Relaxed structures from a DFT study of interstitial O near the interface of SiO2 on the polar faces of GaN

They can include metastable forms and reference structures, such as a clean host or a free molecule. Learned potentials proposed many of the starting structures, and made any amorphous part.

A periodic cell (Ga79H6N75O74Si33, charge +2, net moment 2 μB), relaxed in HSE06:
267
Lattice="11.4786 0 0 -0.4415 11.4701 0 0.483 -0.349 25.1699" pbc="T T T"
N 2.285 8.874 0.446
N 8.44 7.23 0.517
N 4.573 11.137 0.601
N 9.36 4.212 0.702
N 6.226 4.91 0.747
N 3.205 5.761 0.714
N 0.099 6.508 0.716
N 5.393 8.038 0.688
N 0.99 3.498 0.844
N 10.689 9.59 0.832
N 1.87 0.485 0.851
N 10.291 1.216 0.91
N 7.172 1.954 0.899
N 7.7 10.375 0.854
N 4.087 2.75 0.965
Ga 7.991 5.458 1.249
Ga 1.861 7.087 1.247
Ga 10.234 7.761 1.239
Ga 4.054 9.373 1.203
Ga 3.7 0.91 1.328
Ga 11.102 4.767 1.345
Ga 7.176 8.571 1.312
Ga 1.008 10.115 1.305
Ga 6.735 0.14 1.364
Ga 8.952 2.461 1.417
Ga 2.742 4.025 1.422
Ga 4.976 6.23 1.359
Ga 0.544 1.733 1.478
Ga 5.855 3.215 1.513
Ga 9.434 10.917 1.482
N 8.031 5.525 3.249
N 1.875 7.073 3.241
N 10.227 7.803 3.243
N 4.068 9.345 3.217
N 6.721 0.151 3.337
N 3.654 0.921 3.323
N 11.122 4.752 3.312
N 4.96 6.287 3.31
N 7.161 8.563 3.274
N 0.997 10.096 3.281
N 0.56 1.71 3.408
N 8.922 2.473 3.38
N 5.84 3.224 3.433
N 2.741 4.009 3.364
N 9.39 10.875 3.42
Ga 1.888 0.409 3.928
Ga 9.349 4.275 3.934
Ga 3.19 5.801 3.927
Ga 0.101 6.548 3.873
Ga 8.479 7.288 3.905
Ga 5.387 8.077 3.901
Ga 2.326 8.838 3.904
Ga 10.717 9.568 3.92
Ga 7.6 10.343 3.933
Ga 4.514 11.108 3.932
Ga 10.263 1.211 3.98
Ga 7.161 1.932 3.978
Ga 4.056 2.709 3.976
Ga 0.975 3.506 3.973
Ga 6.289 5.028 3.957
N 1.869 0.412 5.898
N 10.257 1.211 5.942
N 7.141 1.947 5.928
N 4.049 2.722 5.941
N 0.973 3.49 5.918
N 9.343 4.284 5.899
N 6.277 5.033 5.918
N 3.2 5.794 5.888
N 0.108 6.545 5.861
N 8.474 7.304 5.883
N 5.399 8.077 5.896
N 2.33 8.846 5.883
N 10.714 9.587 5.903
N 7.587 10.351 5.91
N 4.508 11.116 5.918
Ga 9.365 10.876 6.447
Ga 6.711 0.167 6.518
Ga 3.62 0.926 6.522
Ga 0.569 1.699 6.519
Ga 8.904 2.495 6.487
Ga 5.826 3.249 6.521
Ga 2.727 4.025 6.524
Ga 11.122 4.759 6.498
Ga 4.953 6.296 6.543
Ga 1.878 7.061 6.49
Ga 10.243 7.794 6.475
Ga 7.163 8.567 6.528
Ga 4.085 9.336 6.547
Ga 1.007 10.109 6.506
Ga 8.023 5.54 6.562
N 8.878 2.499 8.427
N 1.896 7.071 8.438
N 9.353 10.888 8.426
N 6.716 0.179 8.512
N 3.604 0.928 8.495
N 0.578 1.68 8.5
N 5.812 3.259 8.484
N 2.699 4.039 8.479
N 11.116 4.737 8.457
N 8.005 5.55 8.547
N 4.96 6.299 8.524
N 10.239 7.805 8.454
N 7.188 8.581 8.541
N 0.992 10.112 8.516
N 4.1 9.338 8.552
Ga 10.229 1.239 8.943
Ga 10.676 9.601 8.903
Ga 4.023 2.756 9.033
Ga 0.132 6.535 8.997
Ga 7.61 10.381 9.019
Ga 7.133 1.993 9.088
Ga 0.963 3.478 9.124
Ga 9.344 4.256 9.082
Ga 2.303 8.817 9.126
Ga 4.5 11.161 9.088
Ga 1.875 0.406 9.181
Ga 6.237 5.013 9.203
Ga 3.188 5.797 9.16
Ga 8.511 7.306 9.189
Ga 5.441 8.042 9.164
N 10.177 1.317 10.834
N 3.968 2.784 10.928
N 0.209 6.464 10.87
N 10.411 9.762 10.924
N 9.33 4.253 11.033
N 7.099 2 11.055
N 3.21 5.789 11.098
N 2.392 8.816 11.095
O 7.646 10.448 11.058
N 4.487 11.179 11.092
N 0.911 3.397 11.159
N 6.19 4.982 11.23
N 8.525 7.29 11.197
N 5.509 8.075 11.209
N 1.907 0.392 11.297
Ga 4.156 9.35 11.431
Ga 0.423 1.578 11.632
Ga 11.117 4.75 11.556
Ga 6.651 0.286 11.716
Ga 3.713 1.097 11.723
Ga 8.869 2.512 11.658
Ga 5.683 3.165 11.708
Ga 9.324 11.181 11.668
Ga 2.702 4.016 11.772
Ga 7.976 5.449 11.754
Ga 1.874 7.005 11.78
N 11.028 9.14 11.84
Ga 10.322 7.29 11.883
Ga 7.248 8.548 11.915
Ga 4.891 6.277 11.956
Ga 1.346 10.085 12.097
O 10.881 0.278 13.11
O 10.67 5.87 13.105
O 4.913 2.046 13.186
H 2.7 3.919 13.299
H 1.622 7.032 13.291
O 8.931 1.948 13.385
O 6.273 11.253 13.389
O 8.191 5.282 13.531
O 7.574 9.009 13.615
O 4.849 6.429 13.768
O 1.547 9.839 13.821
Si 9.836 0.935 14.253
Si 9.583 5.487 14.289
Si 7.139 10.368 14.409
Si 4.993 2.409 14.814
O 8.516 11.161 14.791
O 6.097 3.611 14.891
O 10.093 4.161 15.001
O 3.194 8.044 14.953
O 3.632 10.603 15.041
Si 3.991 6.65 15.129
Si 2.469 9.475 15.08
O 3.533 2.879 15.316
O 2.894 5.446 15.26
O 9.647 6.776 15.259
O 10.687 1.66 15.396
O 5.497 1.176 15.711
O 1.007 3.531 15.661
O 6.166 10.216 15.688
Si 2.533 4.013 15.918
Si 10.943 3.17 15.952
O 7.451 5.764 16.039
Si 4.822 11.07 16.029
Si 6.824 4.253 16.203
O 1.603 9.529 16.413
O 4.86 6.732 16.525
Si 8.574 6.894 16.466
O 7.935 3.218 16.735
O 8.243 8.471 16.674
O 10.53 9.834 16.874
O 5.666 4.4 17.321
O 10.396 3.265 17.478
O 2.661 4.137 17.491
Si 9.057 9.608 17.527
O 4.351 10.805 17.537
Si 0.508 9.57 17.575
O 8.117 10.912 17.72
Si 5.326 5.898 17.866
O 9.183 6.416 17.877
Si 8.867 3.138 18.074
O 0.533 8.152 18.365
O 0.897 10.799 18.562
O 6.669 6.385 18.675
O 8.641 1.76 18.854
Si 2.788 4.861 18.916
O 4.109 5.808 18.911
Si 8.051 0.271 19.041
O 9.43 9.171 19.041
Si 4.933 -0.191 19.085
O 8.416 4.314 19.096
Si 8.197 5.922 19.074
O 6.466 0.277 19.222
O 1.504 5.792 19.211
O 4.019 1.127 19.315
Si 1.025 7.275 19.639
O 2.942 3.635 19.924
O 4.069 10.018 20.03
Si 1.213 -0.139 20.093
O 1.662 1.401 20.296
Si 3.145 2.087 20.297
O 2.299 8.03 20.277
Si 9.478 10.071 20.397
O 8.187 11.03 20.378
O 8.651 6.58 20.462
O 10.725 11.082 20.538
O 11.276 7.081 20.697
Si 2.9 9.367 20.961
O 1.724 10.467 21.058
Si 9.807 7.326 21.319
O 9.526 8.91 21.498
O 3.955 2.213 21.683
O 5.35 0.068 22.335
O 3.253 8.947 22.496
Si 4.823 1.495 22.816
O 9.661 6.743 22.848
O 5.736 8.971 23.408
O 4.918 4.506 23.496
O 1.122 7.658 23.521
O 9.758 2.244 23.631
O 6.022 2.261 23.599
O 8.354 4.436 23.645
O 11.061 4.591 23.553
O 2.322 5.057 23.562
O 1.106 1.2 23.747
O 6.965 6.577 23.661
O 7.775 -0.233 23.83
O 4.264 6.934 23.812
O 8.314 8.647 23.838
Si 2.282 8.714 23.788
Ga 5.593 10.709 23.765
O 9.897 10.664 23.848
Ga 0.756 5.908 23.914
Si 8.518 7.061 23.943
O 1.627 10.209 23.886
O 3.689 1.035 23.955
Si 9.78 3.784 24.044
Ga 6.593 4.027 23.955
Ga 10.838 0.907 24.092
Si 3.769 5.405 24.082
Si 5.728 7.573 24.084
Si 2.299 0.288 24.258
Si 8.431 10.179 24.252
H 7.621 1.574 25.043
H 1.484 3.097 24.992
H 11.115 9.367 24.986
H 4.658 2.425 25.121

A periodic cell (Ga79H6N75O74Si33, charge +1, net moment 1 μB), relaxed in HSE06:
267
Lattice="11.4786 0 0 -0.4415 11.4701 0 0.483 -0.349 25.1699" pbc="T T T"
N 2.255 8.873 0.427
N 8.42 7.235 0.494
N 4.546 11.132 0.596
N 9.33 4.209 0.693
N 6.203 4.905 0.736
N 3.181 5.757 0.701
N 0.073 6.503 0.706
N 5.373 8.031 0.673
N 1.833 0.474 0.844
N 0.961 3.491 0.841
N 10.66 9.587 0.818
N 7.671 10.368 0.827
N 10.26 1.216 0.906
N 7.142 1.947 0.895
N 4.059 2.748 0.967
Ga 7.965 5.463 1.245
Ga 1.835 7.082 1.243
Ga 10.207 7.758 1.236
Ga 4.028 9.365 1.197
Ga 3.667 0.905 1.328
Ga 11.073 4.761 1.343
Ga 7.153 8.566 1.306
Ga 0.977 10.107 1.306
Ga 6.709 0.132 1.367
Ga 8.92 2.458 1.421
Ga 2.712 4.022 1.423
Ga 4.951 6.226 1.355
Ga 0.513 1.726 1.484
Ga 5.828 3.212 1.516
Ga 9.4 10.911 1.474
N 7.995 5.519 3.241
N 1.841 7.061 3.23
N 10.189 7.792 3.23
N 4.033 9.333 3.205
N 6.688 0.139 3.332
N 3.617 0.91 3.315
N 11.085 4.74 3.304
N 4.927 6.276 3.3
N 7.128 8.555 3.262
N 0.96 10.085 3.271
N 0.523 1.698 3.407
N 8.884 2.462 3.377
N 5.804 3.215 3.432
N 2.706 3.998 3.359
N 9.349 10.865 3.405
Ga 1.852 0.396 3.936
Ga 9.311 4.266 3.937
Ga 3.158 5.789 3.931
Ga 0.062 6.538 3.872
Ga 8.441 7.281 3.912
Ga 5.354 8.066 3.902
Ga 2.289 8.827 3.903
Ga 10.676 9.557 3.918
Ga 7.564 10.331 3.946
Ga 4.477 11.097 3.933
Ga 10.224 1.196 3.988
Ga 7.123 1.92 3.986
Ga 4.02 2.697 3.983
Ga 0.939 3.495 3.976
Ga 6.253 5.02 3.967
N 0.06 6.528 5.848
N 1.826 0.393 5.896
N 10.211 1.19 5.94
N 7.094 1.931 5.929
N 4.006 2.702 5.943
N 0.932 3.475 5.914
N 9.297 4.27 5.893
N 6.232 5.021 5.923
N 3.166 5.774 5.884
N 8.426 7.293 5.881
N 5.359 8.061 5.885
N 2.283 8.829 5.868
N 10.663 9.569 5.88
N 7.545 10.334 5.915
N 4.465 11.103 5.907
Ga 6.665 0.149 6.535
Ga 3.577 0.904 6.539
Ga 0.524 1.682 6.523
Ga 8.859 2.479 6.492
Ga 5.781 3.235 6.536
Ga 2.686 4.007 6.535
Ga 11.078 4.742 6.5
Ga 1.834 7.039 6.479
Ga 10.198 7.785 6.487
Ga 4.042 9.32 6.54
Ga 0.946 10.085 6.513
Ga 9.326 10.85 6.476
Ga 7.98 5.53 6.574
Ga 4.913 6.29 6.567
Ga 7.114 8.551 6.556
N 8.824 2.484 8.421
N 11.067 4.708 8.448
N 1.848 7.031 8.41
N 10.186 7.778 8.441
N 9.309 10.86 8.438
N 6.658 0.158 8.519
N 3.554 0.9 8.51
N 0.525 1.662 8.492
N 5.761 3.247 8.495
N 2.656 4.013 8.487
N 7.956 5.537 8.547
N 4.915 6.298 8.547
N 4.049 9.319 8.512
N 0.921 10.078 8.488
N 7.122 8.562 8.565
Ga 10.174 1.218 8.944
Ga 0.08 6.514 8.984
Ga 10.614 9.559 9.027
Ga 7.564 10.363 9.046
Ga 7.082 1.973 9.098
Ga 3.976 2.73 9.054
Ga 0.913 3.454 9.133
Ga 9.291 4.24 9.088
Ga 2.253 8.792 9.082
Ga 4.445 11.11 9.114
Ga 1.802 0.362 9.17
Ga 6.194 5.005 9.225
Ga 3.141 5.777 9.169
Ga 8.467 7.294 9.213
Ga 5.359 8.058 9.228
N 10.113 1.325 10.827
N 0.156 6.437 10.849
N 10.361 9.71 10.941
N 3.923 2.752 10.96
N 9.274 4.244 11.031
N 2.298 8.769 10.986
N 7.051 1.98 11.055
N 3.169 5.759 11.111
O 7.589 10.452 11.052
N 4.427 11.133 11.113
N 0.864 3.381 11.16
N 6.154 4.971 11.249
N 8.475 7.272 11.21
N 1.829 0.355 11.26
N 5.402 8.116 11.275
Ga 11.061 4.744 11.545
Ga 3.623 1.028 11.628
Ga 0.364 1.564 11.638
Ga 9.384 11.131 11.597
Ga 6.602 0.256 11.705
Ga 8.818 2.497 11.653
Ga 5.649 3.148 11.743
Ga 1.814 7 11.729
Ga 3.966 9.349 11.67
Ga 2.65 3.993 11.791
Ga 7.945 5.449 11.784
Ga 10.309 7.341 11.881
Ga 7.203 8.562 11.9
Ga 4.856 6.281 11.956
N 11.02 9.118 11.973
Ga 1.242 10.021 12.036
O 10.928 0.369 13.085
O 10.666 5.862 13.091
O 5.003 2.12 13.24
H 2.632 3.893 13.321
H 1.629 7.091 13.26
O 6.703 -0.18 13.402
O 8.966 2.054 13.411
O 2.467 9.806 13.401
O 8.2 5.277 13.564
O 7.569 9.035 13.6
O 4.87 6.432 13.778
Si 9.867 1.002 14.222
Si 9.606 5.503 14.29
Si 7.173 10.406 14.377
O 8.562 11.2 14.728
Si 5.089 2.448 14.849
O 6.17 3.664 14.974
Si 2.678 9.5 15.011
O 10.149 4.218 15.06
Si 4.087 6.625 15.178
O 9.673 6.812 15.246
O 3.355 8.064 15.153
O 2.948 5.462 15.3
O 3.67 10.703 15.342
O 10.717 1.693 15.397
O 3.615 2.888 15.351
O 1.077 3.534 15.679
O 6.261 10.258 15.702
O 5.624 1.242 15.779
Si 2.604 4.013 15.931
Si 11.006 3.194 15.96
O 1.385 9.56 15.976
O 7.541 5.747 16.113
Si 4.978 11.147 16.15
Si 6.923 4.237 16.285
Si 8.639 6.912 16.481
O 4.988 6.649 16.552
O 8.261 8.48 16.689
O 8.042 3.194 16.792
O 10.509 9.897 16.906
O 5.804 4.359 17.45
Si 0.562 9.595 17.378
O 10.51 3.278 17.507
O 2.761 4.127 17.507
Si 9.047 9.617 17.558
O 4.65 10.862 17.685
O 8.121 10.927 17.809
Si 5.437 5.871 17.924
O 9.28 6.459 17.89
Si 8.992 3.151 18.117
O 0.661 8.193 18.212
O 1.115 10.791 18.346
O 6.767 6.399 18.729
O 8.8 1.784 18.93
Si 2.866 4.885 18.911
O 4.197 5.816 18.946
O 8.545 4.346 19.122
O 1.584 5.84 19.136
Si 8.307 5.951 19.092
O 9.406 9.11 19.052
Si 5.104 -0.132 19.224
Si 8.168 0.319 19.152
O 4.144 1.164 19.376
O 6.605 0.396 19.461
Si 1.106 7.332 19.532
Si 1.349 -0.139 19.878
O 2.994 3.678 19.949
O 1.718 1.419 20.106
O 4.214 10.036 20.102
O 2.375 8.087 20.182
Si 3.186 2.118 20.28
O 10.859 11.041 20.271
Si 9.598 10.055 20.363
O 8.75 6.617 20.481
O 8.343 11.051 20.457
O 11.363 7.129 20.605
Si 2.971 9.392 20.932
O 1.819 10.522 20.929
Si 9.924 7.355 21.315
O 9.718 8.948 21.511
O 3.884 2.215 21.727
O 5.312 0.076 22.35
O 3.226 8.945 22.476
Si 4.785 1.502 22.837
O 9.719 6.77 22.845
O 5.721 8.975 23.4
O 4.904 4.513 23.481
O 11.047 4.58 23.547
O 2.306 5.068 23.545
O 1.1 7.656 23.499
O 9.731 2.247 23.616
O 5.994 2.266 23.603
O 8.337 4.444 23.624
O 6.972 6.593 23.633
O 1.081 1.206 23.738
O 7.751 -0.229 23.808
O 4.259 6.933 23.795
Si 2.254 8.718 23.77
O 8.321 8.658 23.779
O 1.603 10.216 23.848
Ga 5.569 10.711 23.773
O 9.875 10.68 23.833
Ga 0.736 5.906 23.915
Si 8.53 7.075 23.912
O 3.663 1.035 23.979
Si 9.757 3.785 24.038
Ga 6.576 4.031 23.954
Ga 10.813 0.92 24.097
Si 3.754 5.407 24.071
Si 5.723 7.572 24.07
Si 8.41 10.184 24.227
Si 2.266 0.288 24.256
H 7.591 1.568 25.041
H 1.455 3.084 24.989
H 11.087 9.362 24.973
H 4.632 2.426 25.124

A periodic cell (Ga79H6N75O74Si33, charge +1, net moment 1 μB), relaxed in HSE06:
267
Lattice="11.4786 0 0 -0.4415 11.4701 0 0.483 -0.349 25.1699" pbc="T T T"
N 2.273 8.82 0.427
N 8.427 7.174 0.492
N 4.558 11.079 0.606
N 9.347 4.152 0.691
N 6.217 4.843 0.737
N 3.191 5.698 0.697
N 0.087 6.449 0.699
N 5.379 7.971 0.678
N 1.852 0.427 0.837
N 0.971 3.433 0.84
N 10.673 9.529 0.816
N 7.681 10.313 0.845
N 10.274 1.159 0.906
N 7.161 1.887 0.899
N 4.072 2.683 0.962
Ga 7.98 5.401 1.244
Ga 1.847 7.028 1.238
Ga 10.219 7.7 1.232
Ga 4.039 9.309 1.2
Ga 3.677 0.845 1.34
Ga 11.088 4.707 1.343
Ga 7.164 8.507 1.308
Ga 0.991 10.055 1.295
Ga 6.722 0.076 1.38
Ga 8.938 2.4 1.425
Ga 2.724 3.959 1.414
Ga 4.962 6.162 1.35
Ga 0.526 1.667 1.487
Ga 5.842 3.147 1.51
Ga 9.417 10.855 1.477
N 8.015 5.445 3.243
N 1.851 6.997 3.227
N 10.204 7.728 3.226
N 4.044 9.268 3.207
N 6.706 0.073 3.346
N 3.627 0.841 3.325
N 11.1 4.676 3.308
N 4.939 6.203 3.295
N 7.144 8.486 3.269
N 0.971 10.024 3.265
N 0.533 1.629 3.411
N 8.905 2.389 3.381
N 5.824 3.14 3.427
N 2.717 3.928 3.352
N 9.368 10.797 3.405
Ga 1.857 0.327 3.946
Ga 9.328 4.187 3.946
Ga 3.166 5.72 3.917
Ga 0.072 6.475 3.876
Ga 8.463 7.207 3.911
Ga 5.364 7.995 3.89
Ga 2.295 8.765 3.897
Ga 10.69 9.491 3.92
Ga 4.494 11.03 3.934
Ga 10.238 1.12 4.005
Ga 7.147 1.854 3.997
Ga 4.037 2.632 3.975
Ga 0.951 3.424 3.977
Ga 6.27 4.945 3.954
Ga 7.59 10.264 3.951
N 1.827 0.32 5.91
N 7.129 1.856 5.946
N 4.028 2.634 5.931
N 0.941 3.396 5.916
N 9.317 4.169 5.905
N 6.252 4.934 5.907
N 3.169 5.697 5.866
N 0.067 6.463 5.856
N 8.454 7.206 5.883
N 5.365 7.979 5.87
N 2.283 8.763 5.864
N 10.679 9.495 5.882
N 7.579 10.257 5.925
N 4.487 11.029 5.908
N 10.224 1.092 5.959
Ga 6.696 0.071 6.528
Ga 3.587 0.838 6.512
Ga 8.898 2.378 6.543
Ga 5.806 3.152 6.535
Ga 2.697 3.929 6.523
Ga 11.092 4.672 6.499
Ga 4.923 6.194 6.53
Ga 1.848 6.969 6.468
Ga 10.215 7.729 6.512
Ga 7.128 8.466 6.519
Ga 4.044 9.241 6.516
Ga 0.946 10.011 6.536
Ga 9.361 10.758 6.53
Ga 0.519 1.609 6.553
Ga 8 5.434 6.559
N 11.08 4.65 8.443
N 1.868 6.962 8.4
N 6.697 0.068 8.517
N 3.568 0.836 8.47
N 0.503 1.592 8.521
N 8.889 2.356 8.492
N 5.796 3.146 8.496
N 2.667 3.928 8.469
N 7.976 5.419 8.527
N 4.924 6.173 8.497
N 10.2 7.733 8.479
N 7.124 8.457 8.505
N 4.044 9.232 8.493
N 0.921 10.004 8.518
N 9.352 10.727 8.514
Ga 3.997 2.658 9.039
Ga 0.099 6.448 8.967
Ga 7.58 10.24 9.031
Ga 4.458 11.044 9.027
Ga 1.815 0.312 9.148
Ga 10.202 1.062 9.104
Ga 7.123 1.884 9.118
Ga 0.917 3.396 9.138
Ga 9.325 4.146 9.106
Ga 3.15 5.689 9.147
Ga 8.458 7.186 9.148
Ga 5.364 7.932 9.12
Ga 2.248 8.715 9.088
Ga 6.213 4.908 9.217
Ga 10.667 9.47 9.217
N 0.16 6.465 10.832
N 3.949 2.67 10.946
N 10.16 0.991 11.03
N 9.317 4.131 11.047
N 2.272 8.727 11.037
O 7.578 10.22 11.024
N 4.433 11.056 11.013
N 7.117 1.876 11.087
N 0.849 3.389 11.125
N 3.163 5.682 11.08
N 8.454 7.18 11.127
N 5.36 7.957 11.119
N 1.833 0.312 11.151
N 6.179 4.882 11.234
N 10.67 9.43 11.324
Ga 4.022 9.25 11.412
Ga 3.598 0.926 11.522
Ga 6.622 0.131 11.599
Ga 11.058 4.787 11.569
Ga 0.441 1.573 11.697
Ga 8.916 2.351 11.692
Ga 10.293 7.516 11.673
Ga 5.68 3.063 11.751
Ga 2.652 3.919 11.773
Ga 7.983 5.351 11.779
Ga 1.829 6.929 11.751
Ga 7.109 8.368 11.776
Ga 9.353 10.758 11.848
Ga 4.843 6.172 11.928
Ga 1.04 9.984 11.89
O 10.596 6.041 13.027
O 5.034 2.173 13.266
H 2.627 3.838 13.303
H 1.637 6.929 13.272
O 6.053 11.075 13.274
O 11.633 1.088 13.437
O 9.201 2.205 13.481
O 8.204 5.283 13.568
O 7.061 8.617 13.566
O 1.626 9.873 13.6
O 4.835 6.377 13.739
N 8.592 10.714 13.769
Si 6.908 10.086 14.18
Si 10.327 1.422 14.298
Si 9.59 5.671 14.268
O 9.594 -0.067 14.731
O 3.262 8.141 14.816
Si 5.054 2.526 14.857
Si 2.471 9.547 14.925
O 6.143 3.729 14.999
O 3.633 10.68 15.044
Si 4.006 6.728 15.084
O 10.203 4.493 15.158
O 9.57 7.013 15.182
O 2.884 5.568 15.294
O 3.587 2.999 15.365
O 6.235 10.294 15.625
O 5.534 1.251 15.728
O 10.636 1.986 15.749
O 1.054 3.728 15.854
Si 2.608 4.136 15.98
O 7.435 5.943 16.047
Si 4.861 11.142 15.991
Si 10.978 3.512 16.174
O 1.56 9.546 16.246
Si 6.864 4.418 16.265
Si 8.561 7.069 16.441
O 4.846 6.86 16.505
O 8.245 8.651 16.677
O 8.008 3.426 16.812
O 10.566 9.94 16.893
O 5.728 4.576 17.407
O 2.841 4.255 17.544
Si 0.569 9.611 17.5
Si 9.089 9.753 17.542
O 4.473 10.847 17.522
O 10.424 3.642 17.696
O 8.212 11.102 17.734
Si 5.34 6.085 17.872
O 9.175 6.569 17.852
Si 8.879 3.37 18.186
O 0.574 8.184 18.285
O 1.045 10.8 18.506
O 6.67 6.645 18.658
O 8.671 1.955 18.919
Si 2.885 4.975 18.967
O 4.154 5.992 18.961
Si 5.023 -0.126 19.064
Si 8.133 0.438 19.067
Si 8.176 6.139 19.07
O 9.428 9.275 19.051
O 6.548 0.359 19.247
O 8.338 4.528 19.187
O 4.112 1.202 19.271
O 1.561 5.859 19.25
Si 1.049 7.354 19.602
Si 1.321 -0.066 20.011
O 3.073 3.734 19.964
O 4.138 10.083 20.012
O 1.734 1.492 20.157
O 2.295 8.162 20.225
Si 3.225 2.157 20.251
O 8.737 -0.275 20.396
O 8.636 6.808 20.448
Si 9.55 10.187 20.393
O 10.832 11.159 20.448
O 11.286 7.176 20.649
Si 2.951 9.453 20.942
O 1.827 10.61 21.045
Si 9.839 7.449 21.315
O 9.624 9.043 21.518
O 3.976 2.187 21.674
O 5.343 0.022 22.344
O 3.258 8.954 22.468
Si 4.815 1.452 22.815
O 9.675 6.775 22.809
O 5.717 8.927 23.414
O 4.92 4.47 23.478
O 11.035 4.568 23.536
O 2.315 4.997 23.544
O 1.148 7.6 23.479
O 6.011 2.214 23.605
O 9.754 2.205 23.609
O 8.348 4.404 23.629
O 6.959 6.537 23.635
O 1.088 1.15 23.735
O 7.76 -0.275 23.824
O 4.247 6.888 23.792
O 8.294 8.609 23.812
Si 2.289 8.673 23.759
Ga 5.577 10.664 23.782
O 3.666 0.994 23.937
Ga 0.755 5.86 23.903
Si 8.514 7.024 23.914
O 1.609 10.158 23.867
O 9.879 10.625 23.854
Si 9.769 3.743 24.034
Ga 6.588 3.979 23.952
Ga 10.822 0.867 24.098
Si 3.76 5.353 24.067
Si 5.716 7.521 24.074
Si 2.281 0.238 24.244
Si 8.413 10.134 24.247
H 7.611 1.501 25.044
H 1.462 3.022 24.988
H 11.098 9.308 24.972
H 4.645 2.351 25.119
